{"formula": "amorphous In-Ga-Zn-O (In:Ga:Zn = 1:1:4)", "case": "O atom (neighbours Ga at 1.90 Å (which has 5 O), In at 2.10 Å (6 O), Zn at 2.11 Å (4 O), Zn at 2.20 Å (4 O); 2.79 Å from the defect) at an O vacancy (charge 0; the missing O was bonded to 1 Ga and 3 Zn; nearest metals Zn at 1.5 Å, Ga at 1.6 Å, Zn at 2.2 Å, Zn at 2.6 Å and Zn at 2.8 Å)", "xc": "LAK on r²SCAN geometries", "remark": "such values missed their lab check; a learned potential made the glass; includes a lasting rearrangement of the glass", "¹⁷O quadrupole coupling C_Q (eQV_zz/h) [MHz]": 3.19, "EFG tensor asymmetry": 0.80}
{"formula": "amorphous InGaZnO4 of low density (5.24 g/cm³)", "case": "Ga atom (bonded to 4 O; 3.90 Å from the defect) at an O vacancy (charge +2; the missing O was bonded to 2 In and 1 Zn; nearest metals In at 2.0 Å, In at 2.1 Å, Zn at 2.3 Å, Ga at 3.1 Å and Zn at 3.2 Å)", "xc": "LAK on r²SCAN geometries", "remark": "such values missed their lab check; a learned potential made the glass; includes a lasting rearrangement of the glass", "⁷¹Ga QCC (C_Q) [MHz]": 24.6}
{"formula": "(110) slab in vacuum with 5 cation layers cleaved from bulk rock-salt MgO (space group Fm-3m)", "case": "clean slab", "xc": "HSE06 on r²SCAN+rVV10 geometries", "remark": "not checked against measurements", "surface energy per unit area (mean of both faces) [J/m^2]": 2.42, "energy relative to the bulk rock salt (Fm-3m) phase [meV per cation]": 750.3, "magnitude of the vacuum potential step across the slab [eV]": 0.00}
{"formula": "Ir_Mo in free-standing monolayer 2H-MoS2", "xc": "HSE06", "remark": "such sites, shapes and spins missed their lab check", "total magnetic moment (spin only) in charge state 0 [μB]": 1, "Ir–S bond length to the nearest neighbor (q = 0) [Å]": 2.33, "atomic charge of Ir by Bader partitioning, total charge 0 [e]": 0.39, "total magnetic moment (spin only) in charge state -1 [μB]": 0.0, "Ir–S bond length to the nearest neighbor (q = -1) [Å]": 2.29, "atomic charge of Ir by Bader partitioning, total charge -1 [e]": 0.31}
{"formula": "bare TiN(100)", "case": "W(CO)6 adsorbed on a full inhibitor layer of butanethiol (bound by BuSH → C4H9S* + ½ H2; 5.6 per nm²), 1.78 nm² cell", "xc": "r²SCAN+rVV10", "remark": "its electronic state is in doubt; the reference layer relaxed to a lower form", "minimum O(molecule)–H(inhibitor) distance [Å]": 2.53, "height of the precursor W atom above the topmost heavy atom of the undisturbed layer [Å]": 4.1, "q_Bader of the adsorbed molecule [e]": -0.02}
{"formula": "thermal ALD of CuAl2 on Al-terminated θ-CuAl2(001) from Cu(P(CH3)3)Cp, then Al(CH3)3, then H2", "case": "doses: 10 Pa for 2 s then 100 Pa for 10 s then 100 Pa for 10 s, with 5 s purges", "xc": "a mean-field microkinetic model on RPBE//rev-vdW-DF2 (worse than guessing on published processes)", "remark": "this model missed its lab check; the precursor already loosens a ligand as it lands; the model has no sink for the precursor's carbon, so any that stays limits growth; saturation is unsure, as dense layers rebuild the surface; growth, off the film's composition, with solid C favoured; the co-reactant alone keeps depositing its own metal", "net Al GPC at 400 °C [atoms/nm²]": 0.70, "net Cu GPC at 400 °C [atoms/nm²]": 1.5}
{"formula": "scission of surface-bound CH2CH into surface-bound CH2 and CH on the Ni/Si termination of NiSi(111)", "xc": "harmonic transition-state theory on optB88-vdW//rev-vdW-DF2", "remark": "the same calculation in rev-vdW-DF2 missed its lab check on barriers; the barrier may be too low, as DFT didn't follow the whole path", "200 °C forward rate constant, log10(k/s⁻¹)": -6.7, "300 °C forward rate constant, log10(k/s⁻¹)": -3.2, "400 °C forward rate constant, log10(k/s⁻¹)": -0.7, "log10 of the reverse rate coefficient in s⁻¹ per surface site at 300 °C, for unit coverages of the reacting species": -0.5}
{"formula": "isolated neutral K–Se diatomic system", "case": "head-on approach along the lowest potential curve found, at the stated c.m. energy", "xc": "scalar-relativistic ωB97M-V", "remark": "not checked against measurements", "distance of closest approach r_0 at E = 1 eV [Å]": 2.008, "distance of closest approach r_0 at E = 3 eV [Å]": 1.880, "distance of closest approach r_0 at E = 10 eV [Å]": 1.631, "distance of closest approach r_0 at E = 30 eV [Å]": 1.340, "distance of closest approach r_0 at E = 100 eV [Å]": 1.045, "distance of closest approach r_0 at E = 300 eV [Å]": 0.775}